Relaxed structures from a DFT study of these cases:
- a 2-atom Co cluster on bare rutile TiO2(110)
- a single Co adatom on bare rutile TiO2(110)
- a 3-atom Co cluster on bare rutile TiO2(110)
- a 4-atom Co cluster on bare rutile TiO2(110)
- a 5-atom Co cluster on bare rutile TiO2(110)
- a 6-atom Co cluster on bare rutile TiO2(110)

They can include metastable forms and reference structures, such as a clean host or a free molecule. Learned potentials proposed many of the starting structures, and made any amorphous part.

A slab (Co2H12O78Ti36, net moment 3.4 μB), relaxed in r2SCAN+rVV10 with the first 54 atoms held:
128
Lattice="10.9719 0 0 3.3121 10.4601 0 0 0 28.6" pbc="T T F"
H 0.693 0.504 2
H 3.074 2.247 2
H 5.455 3.991 2
H 7.836 5.734 2
H 10.216 7.477 2
H 12.597 9.221 2
H 6.2 1.511 2.433
O 2.484 1.582 2.391
O 4.865 3.325 2.391
H 8.581 3.255 2.433
H 10.962 4.998 2.433
O 7.245 5.068 2.391
H 2.371 6.741 2.433
O 9.626 6.812 2.391
H 4.751 8.485 2.433
O 12.007 8.555 2.391
H 7.132 10.228 2.433
O 3.415 10.298 2.391
O 6.676 0.872 3.001
O 9.057 2.615 3.001
O 11.438 4.358 3.001
O 2.846 6.102 3.001
O 5.227 7.845 3.001
O 7.608 9.588 3.001
Ti 0 0 4.27
Ti 5.486 0 4.27
O 9.032 0.152 4.27
O 4.321 1.591 4.27
Ti 2.381 1.743 4.27
Ti 7.867 1.743 4.27
O 11.413 1.895 4.27
O 6.701 3.335 4.27
Ti 4.761 3.487 4.27
Ti 10.247 3.487 4.27
O 2.821 3.639 4.27
O 9.082 5.078 4.27
Ti 1.656 5.23 4.27
Ti 7.142 5.23 4.27
O 5.202 5.382 4.27
O 11.463 6.822 4.27
Ti 4.037 6.973 4.27
Ti 9.523 6.973 4.27
O 7.583 7.125 4.27
O 2.871 8.565 4.27
Ti 6.417 8.717 4.27
Ti 11.903 8.717 4.27
O 9.964 8.869 4.27
O 5.252 10.308 4.27
O 6.676 0.872 5.538
O 9.057 2.615 5.538
O 11.438 4.358 5.538
O 2.846 6.102 5.538
O 5.227 7.845 5.538
O 7.608 9.588 5.538
O 2.415 1.659 6.305
O 4.834 3.403 6.291
O 7.227 5.183 6.304
O 9.558 6.931 6.321
O 11.943 8.678 6.314
O 3.355 10.425 6.321
Ti 3.654 2.482 7.393
O 2.453 4.162 7.408
Ti 6.069 4.25 7.392
O 4.824 5.898 7.408
O 8.669 0.67 7.547
Ti 1.199 0.85 7.503
Ti 2.85 6.106 7.539
Ti 8.365 6.099 7.503
Ti 10.74 7.826 7.472
O 9.589 9.378 7.546
Ti 13.119 9.568 7.472
O 4.771 0.99 7.598
O 11.053 2.428 7.552
O 7.148 2.731 7.598
Ti 11.432 4.346 7.63
O 9.523 4.5 7.621
O 11.908 6.245 7.602
O 7.193 7.636 7.552
Ti 5.249 7.853 7.63
O 3.296 7.973 7.602
O 5.68 9.721 7.62
Ti 6.738 0.797 7.672
Ti 9.111 2.577 7.69
Ti 7.637 9.532 7.69
O 2.408 1.773 8.882
O 4.744 3.522 8.906
O 7.117 5.222 8.882
O 9.549 6.959 8.863
O 11.926 8.698 8.86
O 3.33 10.44 8.863
Co 2.651 3.802 9.341
Co 5.109 5.601 9.341
O 6.736 0.801 9.542
O 9.13 2.555 9.551
O 11.604 4.282 9.576
O 3.002 5.9 9.585
O 5.26 7.67 9.575
O 7.653 9.508 9.55
Ti 2.435 1.661 10.736
Ti 7.215 5.162 10.735
Ti 9.55 6.928 10.657
Ti 11.922 8.702 10.65
Ti 3.358 10.428 10.657
Ti 4.821 3.416 10.795
O 9.13 5.059 10.934
O 5.266 10.264 10.935
O 9.101 0.069 10.995
O 4.348 1.56 10.974
Ti 7.909 1.675 11.014
O 11.487 1.799 11.039
O 6.733 3.307 10.974
Ti 10.279 3.404 11.044
O 11.475 6.827 10.992
O 7.662 7.033 11.038
O 2.873 8.562 10.992
Ti 6.496 8.668 11.043
O 10.031 8.785 10.995
Ti 8.859 10.406 11.014
Ti 12.594 5.249 11.228
Ti 4.038 7.018 11.227
O 2.89 3.542 11.285
O 5.284 5.295 11.285
O 6.718 0.824 12.09
O 9.091 2.567 12.098
O 7.653 9.548 12.098
O 11.403 4.329 12.182
O 5.276 7.877 12.182
O 2.822 6.145 12.253

A slab (Co2H12O78Ti36, net moment 3.5 μB), relaxed in PBEsol with the first 54 atoms held:
128
Lattice="10.9719 0 0 3.3121 10.4601 0 0 0 28.6" pbc="T T F"
H 0.693 0.504 2
H 3.074 2.247 2
H 5.455 3.991 2
H 7.836 5.734 2
H 10.216 7.477 2
H 12.597 9.221 2
H 6.2 1.511 2.433
O 2.484 1.582 2.391
O 4.865 3.325 2.391
H 8.581 3.255 2.433
H 10.962 4.998 2.433
O 7.245 5.068 2.391
H 2.371 6.741 2.433
O 9.626 6.812 2.391
H 4.751 8.485 2.433
O 12.007 8.555 2.391
H 7.132 10.228 2.433
O 3.415 10.298 2.391
O 6.676 0.872 3.001
O 9.057 2.615 3.001
O 11.438 4.358 3.001
O 2.846 6.102 3.001
O 5.227 7.845 3.001
O 7.608 9.588 3.001
Ti 0 0 4.27
Ti 5.486 0 4.27
O 9.032 0.152 4.27
O 4.321 1.591 4.27
Ti 2.381 1.743 4.27
Ti 7.867 1.743 4.27
O 11.413 1.895 4.27
O 6.701 3.335 4.27
Ti 4.761 3.487 4.27
Ti 10.247 3.487 4.27
O 2.821 3.639 4.27
O 9.082 5.078 4.27
Ti 1.656 5.23 4.27
Ti 7.142 5.23 4.27
O 5.202 5.382 4.27
O 11.463 6.822 4.27
Ti 4.037 6.973 4.27
Ti 9.523 6.973 4.27
O 7.583 7.125 4.27
O 2.871 8.565 4.27
Ti 6.417 8.717 4.27
Ti 11.903 8.717 4.27
O 9.964 8.869 4.27
O 5.252 10.308 4.27
O 6.676 0.872 5.538
O 9.057 2.615 5.538
O 11.438 4.358 5.538
O 2.846 6.102 5.538
O 5.227 7.845 5.538
O 7.608 9.588 5.538
O 2.409 1.659 6.307
O 4.831 3.408 6.292
O 7.229 5.19 6.307
O 9.557 6.936 6.326
O 11.94 8.682 6.319
O 3.352 10.428 6.326
Ti 3.648 2.489 7.39
O 2.452 4.16 7.42
Ti 6.066 4.26 7.39
O 4.826 5.898 7.42
O 8.665 0.677 7.55
Ti 1.191 0.858 7.505
Ti 2.847 6.109 7.536
Ti 8.361 6.11 7.505
Ti 10.737 7.833 7.475
O 9.584 9.384 7.549
Ti 13.115 9.574 7.475
O 4.767 0.996 7.597
O 11.047 2.434 7.553
O 7.144 2.737 7.597
Ti 11.428 4.349 7.63
O 9.523 4.506 7.625
O 11.909 6.249 7.605
O 7.19 7.644 7.553
Ti 5.248 7.858 7.631
O 3.293 7.974 7.604
O 5.674 9.722 7.624
Ti 6.734 0.803 7.667
Ti 9.103 2.585 7.69
Ti 7.631 9.542 7.689
O 2.396 1.79 8.877
O 4.734 3.537 8.897
O 7.105 5.239 8.877
O 9.545 6.968 8.865
O 11.921 8.707 8.863
O 3.323 10.447 8.865
Co 2.648 3.799 9.35
Co 5.112 5.603 9.349
O 6.726 0.814 9.543
O 9.123 2.569 9.553
O 11.621 4.291 9.574
O 3.011 5.887 9.576
O 5.245 7.657 9.574
O 7.642 9.519 9.553
Ti 2.426 1.689 10.73
Ti 7.192 5.18 10.729
Ti 9.54 6.94 10.658
Ti 11.908 8.723 10.653
Ti 3.351 10.442 10.658
Ti 4.799 3.448 10.783
O 9.117 5.074 10.93
O 5.257 10.282 10.93
O 9.093 0.087 11.003
O 4.335 1.584 10.98
Ti 7.894 1.693 11.008
O 11.477 1.814 11.047
O 6.717 3.328 10.98
Ti 10.262 3.413 11.045
O 11.464 6.844 10.994
O 7.653 7.048 11.047
O 2.862 8.579 10.994
Ti 6.497 8.69 11.046
O 10.02 8.8 11.003
Ti 8.851 10.428 11.008
Ti 12.58 5.262 11.219
Ti 4.034 7.039 11.219
O 2.872 3.566 11.283
O 5.268 5.32 11.283
O 6.708 0.841 12.086
O 9.076 2.583 12.098
O 7.645 9.569 12.099
O 11.387 4.346 12.176
O 2.812 6.162 12.236
O 5.266 7.899 12.176

A slab (Co2H12O78Ti36, net moment 3.4 μB), relaxed in rev-vdW-DF2 with the first 54 atoms held:
128
Lattice="10.9719 0 0 3.3121 10.4601 0 0 0 28.6" pbc="T T F"
H 0.693 0.504 2
H 3.074 2.247 2
H 5.455 3.991 2
H 7.836 5.734 2
H 10.216 7.477 2
H 12.597 9.221 2
H 6.2 1.511 2.433
O 2.484 1.582 2.391
O 4.865 3.325 2.391
H 8.581 3.255 2.433
H 10.962 4.998 2.433
O 7.245 5.068 2.391
H 2.371 6.741 2.433
O 9.626 6.812 2.391
H 4.751 8.485 2.433
O 12.007 8.555 2.391
H 7.132 10.228 2.433
O 3.415 10.298 2.391
O 6.676 0.872 3.001
O 9.057 2.615 3.001
O 11.438 4.358 3.001
O 2.846 6.102 3.001
O 5.227 7.845 3.001
O 7.608 9.588 3.001
Ti 0 0 4.27
Ti 5.486 0 4.27
O 9.032 0.152 4.27
O 4.321 1.591 4.27
Ti 2.381 1.743 4.27
Ti 7.867 1.743 4.27
O 11.413 1.895 4.27
O 6.701 3.335 4.27
Ti 4.761 3.487 4.27
Ti 10.247 3.487 4.27
O 2.821 3.639 4.27
O 9.082 5.078 4.27
Ti 1.656 5.23 4.27
Ti 7.142 5.23 4.27
O 5.202 5.382 4.27
O 11.463 6.822 4.27
Ti 4.037 6.973 4.27
Ti 9.523 6.973 4.27
O 7.583 7.125 4.27
O 2.871 8.565 4.27
Ti 6.417 8.717 4.27
Ti 11.903 8.717 4.27
O 9.964 8.869 4.27
O 5.252 10.308 4.27
O 6.676 0.872 5.538
O 9.057 2.615 5.538
O 11.438 4.358 5.538
O 2.846 6.102 5.538
O 5.227 7.845 5.538
O 7.608 9.588 5.538
O 2.413 1.659 6.319
O 4.833 3.404 6.304
O 7.228 5.186 6.319
O 9.561 6.931 6.337
O 11.944 8.678 6.33
O 3.355 10.423 6.337
Ti 3.648 2.49 7.414
O 2.456 4.159 7.441
Ti 6.065 4.259 7.413
O 4.826 5.895 7.441
Ti 1.198 0.85 7.525
Ti 8.367 6.101 7.525
Ti 10.739 7.829 7.496
Ti 13.118 9.571 7.496
O 8.668 0.673 7.573
O 4.77 0.993 7.628
O 11.051 2.431 7.576
O 7.147 2.733 7.628
Ti 2.848 6.109 7.553
O 11.909 6.246 7.631
O 7.192 7.639 7.576
O 3.295 7.973 7.63
O 9.587 9.38 7.573
Ti 6.734 0.803 7.71
Ti 9.107 2.578 7.732
Ti 11.431 4.343 7.667
O 9.521 4.503 7.651
Ti 5.252 7.853 7.668
Ti 7.637 9.537 7.732
O 5.678 9.723 7.65
O 2.401 1.779 8.915
O 4.742 3.525 8.937
O 7.114 5.23 8.915
O 9.547 6.965 8.9
O 11.925 8.701 8.898
O 3.326 10.444 8.9
Co 2.641 3.808 9.389
Co 5.106 5.613 9.388
O 6.733 0.805 9.59
O 9.13 2.558 9.6
O 11.605 4.285 9.621
O 3.003 5.899 9.629
O 5.256 7.67 9.621
O 7.65 9.51 9.6
Ti 9.549 6.933 10.701
Ti 11.92 8.707 10.695
Ti 3.355 10.432 10.7
Ti 2.43 1.676 10.777
Ti 4.811 3.431 10.833
Ti 7.203 5.171 10.776
O 4.343 1.57 11.027
O 6.727 3.315 11.027
O 9.128 5.062 10.98
O 11.475 6.829 11.042
O 2.872 8.564 11.042
O 5.265 10.268 10.98
O 9.098 0.077 11.056
Ti 7.904 1.681 11.075
O 11.483 1.807 11.099
Ti 10.272 3.408 11.11
O 7.657 7.04 11.099
Ti 6.498 8.678 11.11
O 10.027 8.792 11.056
Ti 8.858 10.415 11.074
O 2.88 3.559 11.338
O 5.272 5.311 11.338
Ti 12.594 5.251 11.296
Ti 4.039 7.022 11.296
O 6.714 0.833 12.163
O 9.082 2.575 12.174
O 7.65 9.56 12.174
O 11.395 4.335 12.258
O 2.818 6.153 12.332
O 5.274 7.887 12.258

A slab (Co3H12O78Ti36, net moment 6.9 μB), relaxed in r2SCAN+rVV10 with the first 54 atoms held:
129
Lattice="10.9719 0 0 3.3121 10.4601 0 0 0 28.6" pbc="T T F"
H 0.693 0.504 2
H 3.074 2.247 2
H 5.455 3.991 2
H 7.836 5.734 2
H 10.216 7.477 2
H 12.597 9.221 2
H 6.2 1.511 2.433
O 2.484 1.582 2.391
O 4.865 3.325 2.391
H 8.581 3.255 2.433
H 10.962 4.998 2.433
O 7.245 5.068 2.391
H 2.371 6.741 2.433
O 9.626 6.812 2.391
H 4.751 8.485 2.433
O 12.007 8.555 2.391
H 7.132 10.228 2.433
O 3.415 10.298 2.391
O 6.676 0.872 3.001
O 9.057 2.615 3.001
O 11.438 4.358 3.001
O 2.846 6.102 3.001
O 5.227 7.845 3.001
O 7.608 9.588 3.001
Ti 0 0 4.27
Ti 5.486 0 4.27
O 9.032 0.152 4.27
O 4.321 1.591 4.27
Ti 2.381 1.743 4.27
Ti 7.867 1.743 4.27
O 11.413 1.895 4.27
O 6.701 3.335 4.27
Ti 4.761 3.487 4.27
Ti 10.247 3.487 4.27
O 2.821 3.639 4.27
O 9.082 5.078 4.27
Ti 1.656 5.23 4.27
Ti 7.142 5.23 4.27
O 5.202 5.382 4.27
O 11.463 6.822 4.27
Ti 4.037 6.973 4.27
Ti 9.523 6.973 4.27
O 7.583 7.125 4.27
O 2.871 8.565 4.27
Ti 6.417 8.717 4.27
Ti 11.903 8.717 4.27
O 9.964 8.869 4.27
O 5.252 10.308 4.27
O 6.676 0.872 5.538
O 9.057 2.615 5.538
O 11.438 4.358 5.538
O 2.846 6.102 5.538
O 5.227 7.845 5.538
O 7.608 9.588 5.538
O 2.41 1.729 6.301
O 4.794 3.481 6.301
O 7.157 5.217 6.303
O 9.538 6.954 6.304
O 11.928 8.701 6.304
O 3.339 10.442 6.306
Ti 3.618 2.642 7.448
Ti 10.717 7.807 7.435
O 8.647 0.695 7.529
Ti 1.241 0.852 7.452
O 11.021 2.442 7.532
Ti 5.999 4.362 7.535
Ti 8.306 6.073 7.503
O 9.569 9.411 7.547
Ti 13.104 9.587 7.461
Ti 6.682 0.855 7.598
O 4.755 1.028 7.58
Ti 9.092 2.609 7.56
O 7.127 2.754 7.574
O 2.417 4.185 7.556
O 9.507 4.501 7.557
O 4.803 5.938 7.566
O 11.882 6.251 7.571
O 7.193 7.68 7.573
O 3.292 7.996 7.573
O 5.679 9.745 7.574
Ti 11.455 4.342 7.657
Ti 2.863 6.099 7.666
Ti 5.234 7.831 7.663
Ti 7.632 9.573 7.694
O 4.74 3.502 8.831
O 7.171 5.224 8.833
O 2.383 1.738 8.854
O 9.56 6.963 8.853
O 11.922 8.716 8.862
O 3.331 10.457 8.863
O 6.738 0.78 9.535
O 9.137 2.569 9.512
O 11.429 4.328 9.561
O 2.845 6.095 9.558
O 5.221 7.854 9.554
O 7.636 9.59 9.57
Ti 2.398 1.736 10.629
Ti 9.566 7.012 10.63
Ti 11.933 8.706 10.636
Ti 3.354 10.446 10.639
Ti 7.977 1.694 10.703
O 6.69 3.279 10.689
Ti 4.763 3.441 10.652
Ti 7.162 5.271 10.766
O 4.292 1.601 10.946
O 7.663 7.126 10.922
Ti 5.527 0.002 11.043
O 9.088 0.121 10.99
O 11.445 1.838 11.022
Ti 10.373 3.485 10.98
O 2.842 3.577 10.971
Ti 1.727 5.253 11.028
O 5.194 5.338 10.967
O 11.479 6.868 10.979
Ti 4.054 7.029 10.976
O 2.866 8.61 11.017
Ti 6.463 8.728 11.019
O 10.036 8.847 11.024
O 5.241 10.329 10.992
O 9.149 5.17 11.096
O 6.648 1.018 12.105
O 8.951 2.724 12.071
O 11.467 4.351 12.109
O 2.905 6.083 12.105
O 5.309 7.748 12.098
O 7.641 9.59 12.108
Co 6.699 2.852 12.727
Co 8.298 4.496 12.803
Co 5.859 5.042 12.816

A slab (Co3H12O78Ti36, net moment 5.1 μB), relaxed in r2SCAN+rVV10 with the first 54 atoms held:
129
Lattice="10.9719 0 0 3.3121 10.4601 0 0 0 28.6" pbc="T T F"
H 0.693 0.504 2
H 3.074 2.247 2
H 5.455 3.991 2
H 7.836 5.734 2
H 10.216 7.477 2
H 12.597 9.221 2
H 6.2 1.511 2.433
O 2.484 1.582 2.391
O 4.865 3.325 2.391
H 8.581 3.255 2.433
H 10.962 4.998 2.433
O 7.245 5.068 2.391
H 2.371 6.741 2.433
O 9.626 6.812 2.391
H 4.751 8.485 2.433
O 12.007 8.555 2.391
H 7.132 10.228 2.433
O 3.415 10.298 2.391
O 6.676 0.872 3.001
O 9.057 2.615 3.001
O 11.438 4.358 3.001
O 2.846 6.102 3.001
O 5.227 7.845 3.001
O 7.608 9.588 3.001
Ti 0 0 4.27
Ti 5.486 0 4.27
O 9.032 0.152 4.27
O 4.321 1.591 4.27
Ti 2.381 1.743 4.27
Ti 7.867 1.743 4.27
O 11.413 1.895 4.27
O 6.701 3.335 4.27
Ti 4.761 3.487 4.27
Ti 10.247 3.487 4.27
O 2.821 3.639 4.27
O 9.082 5.078 4.27
Ti 1.656 5.23 4.27
Ti 7.142 5.23 4.27
O 5.202 5.382 4.27
O 11.463 6.822 4.27
Ti 4.037 6.973 4.27
Ti 9.523 6.973 4.27
O 7.583 7.125 4.27
O 2.871 8.565 4.27
Ti 6.417 8.717 4.27
Ti 11.903 8.717 4.27
O 9.964 8.869 4.27
O 5.252 10.308 4.27
O 6.676 0.872 5.538
O 9.057 2.615 5.538
O 11.438 4.358 5.538
O 2.846 6.102 5.538
O 5.227 7.845 5.538
O 7.608 9.588 5.538
O 2.392 1.738 6.303
O 4.776 3.482 6.304
O 7.155 5.225 6.307
O 9.536 6.968 6.302
O 11.923 8.723 6.304
O 3.328 10.45 6.297
Ti 3.578 2.58 7.445
Ti 10.748 7.857 7.443
Ti 1.184 0.839 7.5
O 11.02 2.456 7.548
Ti 5.958 4.354 7.46
Ti 8.367 6.084 7.46
Ti 13.141 9.602 7.502
O 8.624 0.7 7.58
O 4.736 1.028 7.556
O 7.123 2.779 7.561
O 2.425 4.191 7.576
Ti 11.468 4.343 7.611
O 9.498 4.52 7.555
O 4.8 5.929 7.566
O 11.879 6.252 7.552
O 7.189 7.677 7.566
O 3.293 8 7.556
O 9.573 9.422 7.576
Ti 7.621 9.568 7.641
O 5.679 9.743 7.563
Ti 6.686 0.874 7.67
Ti 9.068 2.606 7.656
Ti 2.852 6.106 7.655
Ti 5.241 7.834 7.67
O 0.013 0.018 8.824
O 11.94 8.654 8.842
O 2.405 1.729 8.851
O 4.781 3.477 8.863
O 7.147 5.233 8.862
O 9.531 6.968 8.856
O 9.077 2.628 9.544
O 11.429 4.362 9.546
O 6.653 0.913 9.561
O 2.852 6.13 9.561
O 5.231 7.832 9.554
O 7.61 9.587 9.553
Ti 2.434 1.703 10.632
Ti 4.771 3.473 10.638
Ti 7.123 5.257 10.638
Ti 9.521 6.998 10.633
Ti 11.926 8.64 10.625
Ti 10.795 0.139 10.716
O 8.923 0.074 10.811
Ti 10.247 3.62 10.887
O 4.322 1.635 11.004
Ti 7.828 1.766 10.997
O 11.515 1.947 11.01
O 6.702 3.394 11.013
O 2.874 3.599 10.966
O 9.035 5.118 11.01
Ti 1.686 5.202 11.029
O 5.23 5.351 10.992
O 11.412 6.825 10.983
Ti 4.038 6.932 10.971
O 7.607 7.091 10.987
Ti 6.472 8.74 10.959
O 10.005 8.823 10.962
O 5.235 10.351 11.02
Ti 8.831 10.454 11.012
O 2.841 8.634 11.073
O 6.701 0.872 12.099
O 9.188 2.486 12.101
O 11.433 4.354 12.083
O 2.856 6.109 12.092
O 5.207 7.891 12.123
O 7.621 9.586 12.082
Co 4.133 9.48 12.57
Co 10.669 1.43 12.799
Co 14.11 10.347 14.398

A slab (Co3H12O78Ti36, net moment 5.5 μB), relaxed in r2SCAN+rVV10 with the first 54 atoms held:
129
Lattice="10.9719 0 0 3.3121 10.4601 0 0 0 28.6" pbc="T T F"
H 0.693 0.504 2
H 3.074 2.247 2
H 5.455 3.991 2
H 7.836 5.734 2
H 10.216 7.477 2
H 12.597 9.221 2
H 6.2 1.511 2.433
O 2.484 1.582 2.391
O 4.865 3.325 2.391
H 8.581 3.255 2.433
H 10.962 4.998 2.433
O 7.245 5.068 2.391
H 2.371 6.741 2.433
O 9.626 6.812 2.391
H 4.751 8.485 2.433
O 12.007 8.555 2.391
H 7.132 10.228 2.433
O 3.415 10.298 2.391
O 6.676 0.872 3.001
O 9.057 2.615 3.001
O 11.438 4.358 3.001
O 2.846 6.102 3.001
O 5.227 7.845 3.001
O 7.608 9.588 3.001
Ti 0 0 4.27
Ti 5.486 0 4.27
O 9.032 0.152 4.27
O 4.321 1.591 4.27
Ti 2.381 1.743 4.27
Ti 7.867 1.743 4.27
O 11.413 1.895 4.27
O 6.701 3.335 4.27
Ti 4.761 3.487 4.27
Ti 10.247 3.487 4.27
O 2.821 3.639 4.27
O 9.082 5.078 4.27
Ti 1.656 5.23 4.27
Ti 7.142 5.23 4.27
O 5.202 5.382 4.27
O 11.463 6.822 4.27
Ti 4.037 6.973 4.27
Ti 9.523 6.973 4.27
O 7.583 7.125 4.27
O 2.871 8.565 4.27
Ti 6.417 8.717 4.27
Ti 11.903 8.717 4.27
O 9.964 8.869 4.27
O 5.252 10.308 4.27
O 6.676 0.872 5.538
O 9.057 2.615 5.538
O 11.438 4.358 5.538
O 2.846 6.102 5.538
O 5.227 7.845 5.538
O 7.608 9.588 5.538
O 2.409 1.734 6.306
O 4.785 3.48 6.302
O 7.153 5.209 6.301
O 9.544 6.955 6.303
O 11.927 8.698 6.309
O 3.336 10.444 6.306
Ti 1.234 0.873 7.439
Ti 8.314 6.077 7.445
O 8.644 0.684 7.523
O 11.03 2.437 7.542
Ti 3.621 2.646 7.498
Ti 5.952 4.329 7.536
Ti 10.722 7.823 7.456
O 9.575 9.407 7.532
Ti 13.116 9.579 7.464
Ti 6.684 0.851 7.563
O 4.749 1.026 7.553
Ti 9.087 2.603 7.59
O 7.133 2.766 7.572
O 2.423 4.183 7.572
O 9.492 4.505 7.573
O 4.805 5.931 7.565
O 11.876 6.258 7.569
O 7.196 7.678 7.553
O 3.292 8.007 7.566
O 5.675 9.748 7.568
Ti 11.449 4.351 7.692
Ti 2.858 6.096 7.659
Ti 5.242 7.829 7.659
Ti 7.616 9.583 7.656
O 4.772 3.466 8.831
O 7.148 5.265 8.828
O 9.541 6.979 8.85
O 2.394 1.716 8.853
O 11.916 8.71 8.859
O 3.32 10.454 8.858
O 6.705 0.801 9.508
O 9.132 2.537 9.524
O 2.848 6.114 9.548
O 11.434 4.338 9.565
O 5.244 7.848 9.55
O 7.643 9.599 9.555
Ti 2.346 1.724 10.629
Ti 7.2 5.23 10.648
Ti 9.54 6.967 10.628
Ti 11.918 8.687 10.639
Ti 3.326 10.444 10.637
Ti 7.904 1.649 10.706
O 6.77 3.342 10.687
Ti 4.728 3.495 10.759
O 2.808 3.574 10.919
O 9.095 5.12 10.946
O 9.055 0.101 10.99
O 11.422 1.833 11.02
Ti 10.26 3.472 11.036
Ti 1.661 5.214 11.015
O 5.26 5.388 10.959
O 11.462 6.852 10.995
Ti 4.008 6.998 10.969
O 7.651 7.103 10.966
O 2.845 8.595 11.014
Ti 6.401 8.678 11.021
O 10.021 8.833 11.015
O 5.214 10.315 10.978
Ti 8.786 10.362 10.976
O 4.231 1.568 11.091
O 6.616 1.009 12.067
O 8.936 2.7 12.094
O 11.443 4.341 12.102
O 2.934 6.008 12.093
O 5.245 7.796 12.097
O 7.623 9.571 12.103
Co 7.182 3.228 12.732
Co 5.143 2.18 12.799
Co 5.338 4.676 12.813

A slab (Co3H12O78Ti36, net moment 5.5 μB), relaxed in r2SCAN+rVV10 with the first 54 atoms held:
129
Lattice="10.9719 0 0 3.3121 10.4601 0 0 0 28.6" pbc="T T F"
H 0.693 0.504 2
H 3.074 2.247 2
H 5.455 3.991 2
H 7.836 5.734 2
H 10.216 7.477 2
H 12.597 9.221 2
H 6.2 1.511 2.433
O 2.484 1.582 2.391
O 4.865 3.325 2.391
H 8.581 3.255 2.433
H 10.962 4.998 2.433
O 7.245 5.068 2.391
H 2.371 6.741 2.433
O 9.626 6.812 2.391
H 4.751 8.485 2.433
O 12.007 8.555 2.391
H 7.132 10.228 2.433
O 3.415 10.298 2.391
O 6.676 0.872 3.001
O 9.057 2.615 3.001
O 11.438 4.358 3.001
O 2.846 6.102 3.001
O 5.227 7.845 3.001
O 7.608 9.588 3.001
Ti 0 0 4.27
Ti 5.486 0 4.27
O 9.032 0.152 4.27
O 4.321 1.591 4.27
Ti 2.381 1.743 4.27
Ti 7.867 1.743 4.27
O 11.413 1.895 4.27
O 6.701 3.335 4.27
Ti 4.761 3.487 4.27
Ti 10.247 3.487 4.27
O 2.821 3.639 4.27
O 9.082 5.078 4.27
Ti 1.656 5.23 4.27
Ti 7.142 5.23 4.27
O 5.202 5.382 4.27
O 11.463 6.822 4.27
Ti 4.037 6.973 4.27
Ti 9.523 6.973 4.27
O 7.583 7.125 4.27
O 2.871 8.565 4.27
Ti 6.417 8.717 4.27
Ti 11.903 8.717 4.27
O 9.964 8.869 4.27
O 5.252 10.308 4.27
O 6.676 0.872 5.538
O 9.057 2.615 5.538
O 11.438 4.358 5.538
O 2.846 6.102 5.538
O 5.227 7.845 5.538
O 7.608 9.588 5.538
O 2.405 1.736 6.309
O 4.776 3.472 6.31
O 7.158 5.216 6.307
O 9.543 6.962 6.308
O 11.922 8.705 6.308
O 3.335 10.451 6.307
O 8.648 0.696 7.544
Ti 1.225 0.875 7.472
Ti 3.589 2.607 7.509
Ti 5.954 4.338 7.472
Ti 8.341 6.087 7.457
O 11.878 6.265 7.547
O 7.19 7.663 7.544
Ti 10.731 7.837 7.469
O 9.577 9.407 7.535
Ti 13.121 9.586 7.457
Ti 6.701 0.863 7.6
O 4.743 1.026 7.576
O 11.022 2.442 7.562
O 7.121 2.77 7.574
O 2.428 4.186 7.564
Ti 11.441 4.347 7.6
O 9.495 4.516 7.556
O 4.809 5.927 7.562
Ti 2.865 6.102 7.6
O 3.293 8.009 7.556
Ti 7.617 9.569 7.601
O 5.674 9.745 7.574
Ti 9.072 2.605 7.713
Ti 5.242 7.835 7.713
O 2.378 1.726 8.845
O 4.791 3.493 8.846
O 7.169 5.235 8.855
O 9.537 6.968 8.861
O 11.917 8.711 8.861
O 3.312 10.445 8.855
O 6.749 0.819 9.517
O 11.401 4.383 9.518
O 2.844 6.151 9.518
O 7.646 9.51 9.518
O 9.075 2.601 9.572
O 5.245 7.831 9.572
Ti 7.167 5.226 10.639
Ti 9.524 6.952 10.647
Ti 11.934 8.717 10.647
Ti 3.32 10.444 10.639
Ti 2.379 1.72 10.667
Ti 4.796 3.489 10.668
O 4.326 1.595 10.769
O 2.849 3.612 10.774
Ti 12.585 5.3 10.755
Ti 8.875 10.367 10.756
O 6.719 3.381 10.945
O 5.214 10.313 10.945
O 9.05 0.094 11.016
Ti 7.873 1.738 11.043
O 11.429 1.826 10.953
Ti 10.275 3.47 11.044
O 9.098 5.114 11.01
O 5.275 5.354 10.953
O 11.448 6.853 11.008
Ti 4.056 6.951 11.044
O 7.644 7.098 11.016
O 2.844 8.569 11.01
Ti 6.432 8.717 11.044
O 10.011 8.815 11.014
O 6.541 0.968 12.079
O 9.072 2.605 12.111
O 11.605 4.242 12.08
O 2.918 5.915 12.079
O 5.243 7.835 12.111
O 7.567 9.755 12.079
Co 4.618 1.197 12.719
Co 2.555 4.014 12.722
Co 3.602 2.615 14.172
